ordered Mg0.5Zn0.5Cl2 (space group C2/m, #12), atomically thin sheet, 1 layer; SevenNet-0+D3(BJ) (machine-learned potential); E_f: -1.61 eV atom⁻¹
ordered AlP0.5As0.5 (space group R3m, #160), As_Al^{0} defect (next to 1 As and 3 P), 28-atom cell; DFT (PBEsol); average outward breathing displacement of the defect's nearest neighbours: 0.128 Å; maximum host-atom displacement: 0.147 Å
vaesite (nickel disulfide), Ni_S^{0} defect, 24-atom cell; MS2; average DOS within approximately ±0.4 eV of the Fermi level: 0.758 states/eV per atom
WTaS3Se (space group P3m1, #156), Cu_i^{0} defect, 36-atom cell, from the pure elements; r²SCAN+D3(BJ); E_form: 1.39 eV